{"formula": "orthorhombic Sn2Ge8SeS5Te4", "sg": "Amm2, no. 38", "xc": "PET-MAD-S 1.6 (machine-learned potential)", "remark": "doubtful: the cell and its end members may not have kept one structure", "ΔE_mix vs. I4mm SnGe4Se3Te2 and I4mm SnGe4S3Te2 [meV per atom]": -0.447}